At the r²SCAN+rVV10 level, a surface Mg atom (bonded to 5 O, and to N of the adsorbate; 0.2 Å above the adsorbate-free surface's top heavy atom; one of 3 alike) beside intact adsorbed ZrCp(NMe2)3 on clean (100) surface of MgO (coverage = 0.71/nm2) (remark: a bond of the surface opens) shows a minimum bond distance r$_{min}$(Mg–O) of 2.09 Å, a largest bond length d(Mg–O) of 2.30 Å and a Mg–N bond length to the adsorbate of 2.35 Å.